DFT results

Q: What does rVV10 give for I substituting for Se (site 3 of 4) in NbWS2Se2 [P3m1] (1 in 16)?
A: The substitution energy is -0.1 eV.

Q: What does HSE06 give for Zr substituting for Ti (site 2 of 3) in monoclinic SrPb2Ti3O9 [#6] (1 out of 6) (remark: doubtful: it includes the strain energy of another functional's geometry)?
A: The substitution energy is -0.8 eV.

Task: estimate the PET-OMAD-S (machine-learned potential) result for P substituting for S in monoclinic Ta2NbIn2S6 [#5] (1 out of 18).
Answer: substitution energy 1.4 eV

Q: What does HSE06 give for Se substituting for S (next to 4 Sc) in tetragonal Sc5AgS8 [#119] (1 out of 16)?
A: The substitution energy is 0.4 eV.

Task: estimate the PBEsol result for Al substituting for Ga in Zn3GaO4 [I-42m] (1 in 4).
Answer: substitution energy -2.4 eV

Q: What does PBEsol give for Pb substituting for In (site 2 of 4) in In4Au3SnBi [P3m1] (1 in 16)?
A: The substitution energy is 0.3 eV.

Task: estimate the SOGGA result for Ge substituting for In in B2 RhIn (1 out of 16) (remark: doubtful: it includes the strain energy of another functional's geometry).
Answer: substitution energy 0.3 eV

Task: estimate the PBEsol result for Cd substituting for Au in tetragonal CuAuO2 [#98] (1 out of 8).
Answer: substitution energy -1.8 eV

Task: estimate the PBEsol result for Cd substituting for Ag (13-fold site) in monoclinic TiAg2Cu3Al4 [#8] (1 out of 6).
Answer: substitution energy 0.4 eV

Task: estimate the r2SCAN result for Pt substituting for Cu in tetragonal Ti3Cu2Al [#123] (1 out of 8).
Answer: substitution energy -1.8 eV

Task: estimate the r2SCAN result for Se substituting for P (site 1 of 6) in monoclinic ordered In0.5Al0.5P [#8] (1 out of 18) (remark: doubtful).
Answer: substitution energy 0.6 eV

Q: What does r2SCAN give for Cl substituting for O (next to 2 Ir and 1 W) in orthorhombic IrWO5 [#38] (1 out of 20)?
A: The substitution energy is 2.1 eV.

Task: estimate the PBEsol result for Sn substituting for In in tetragonal Ti2Ir2Co2ZnIn [#115] (1 out of 4).
Answer: substitution energy -0.3 eV

Task: estimate the HSE06 result for Ga substituting for Cr in MgCrO3 [R-3] (1 in 8) (remark: doubtful: the cells may be in different spin or electronic states, so their differences needn't come from the stated change).
Answer: substitution energy -1.6 eV

Task: estimate the MS0 result for Pb substituting for In (site 7 of 7) in trigonal ordered In0.875Ga0.125P0.75As0.25 [#156] (1 out of 21) (remark: doubtful: it includes the strain energy of another functional's geometry).
Answer: substitution energy 1.5 eV

Task: estimate the PBEsol result for Cd substituting for Ag (16-fold site) in rhombohedral Au7Ag6 [#166] (1 out of 24).
Answer: substitution energy -0.4 eV